gas-phase reaction MoCl5(hmds) → MoCl5 + hmds, hmds: bis(trimethylsilyl)amido
functional: a collision-limit estimate on r2SCAN-D4//PBE0-D3(BJ)
remark: not checked against measurements
log10 of an upper bound on the high-pressure rate constant in s⁻¹ (200 °C): 5.9
log10 of an upper bound on the high-pressure rate constant in s⁻¹ (300 °C): 8.7
log10 of an upper bound on the high-pressure rate constant in s⁻¹ (400 °C): 10.6

otherwise H-terminated Ge(001)-(2×1), reaction AsH2C(CH3)3(g) → AsHC(CH3)3* + H* (dissociative adsorption) at the two atoms of one dimer (bare Ge and bare Ge), 2.56 nm² cell
functional: HSE06-D3(BJ)//r2SCAN+rVV10 with a ωB97M-V cluster correction
remark: not checked against measurements
adsorption energy before reaction (negative if bound): -1.29 eV
reaction energy (from the separated reactants to the product): -2.20 eV

(114)[1-10] symmetric tilt grain boundary in C11b MoSi<sub>2</sub>
functional: LAK + Landauer transport
remark: the same calculation in r2SCAN missed its lab check on pure metals' clean boundaries; sensitive to the cell, as the crystal has few channels
specific resistance: 7.93 fΩ m²
mean electron reflection probability: 48.8 %
Landauer conductance per area: 0.06154 ×10¹⁵ S/m²

ZrO<sub>2</sub> (polar orthorhombic, No. 29) doped with Si and Ce on 6.25% and 6.25% of the cation sites respectively, stress-free, one quasi-random Zr28Si2Ce2O64 cell
functional: DFT-PBEsol
remark: not checked against measurements
Hill bulk modulus: 170 GPa
Hill shear modulus: 80 GPa